| formula | symmetry | case | method | remark | result |
|---|---|---|---|---|---|
| W2SnS4Se2 | - | neutral missing tungsten atom (next to 3 S and 3 Se) in a sheet, 27-atom cell, from the pure elements | DFT-PBEsol | - | defect formation energy 4.56 eV |
| HfZr2S3Se3 | Cm | - | LC-ωPBE | - | theoretical energy band gap 6.14 eV |
| TiHf2TaSe8 | P2/m | V substituting for Hf (site 1 of 2), 1 in 4 | optB88-vdW | - | N(E) within ~0.4 eV of EF 0.470 states/eV per atom; spin polarisation in the vicinity of the Fermi level 27.63 %; net magnetic moment of the simulation cell (spin only) 1.535 Bohr magnetons; maximum local spin moment 1.424 Bohr magnetons |
| AlInGe2O7 | Imma | - | TM | doubtful: the cell and its end members may not have kept one structure | energy of mixing ΔE_mix (reference states: In2Ge2O7 and Al2Ge2O7, both in space group Fd-3m) -5.924 meV per atom |
| Hf2TiS5Se | - | hafnium-site antimony (next to 6 S) in a sheet, 25% Sb | DFT-HSE06 | - | theoretical electronic gap between occupied and empty levels 0.000 eV |
| (10-10)-oriented Ca3Pt2In3 surface | P-62m | 19.1 Å film | DFT-HSE06 | doubtful | N(E) within ~0.2 eV of EF 0.464 states/eV per atom |
| Mg3ScNi4 | P4/mmm | neutral Sc vacancy, 32-atom cell, from the pure elements | MS-B86bl | doubtful: it includes the strain energy of another functional's geometry | defect formation energy 3.24 eV |
| Ba4AuGa | P4/mmm | barium-site lanthanum (next to 5 Ba and 4 Ga), 1 in 16 | vdW-DF-cx | doubtful: it includes the strain energy of another functional's geometry | substitution energy E_sub 0.07 eV |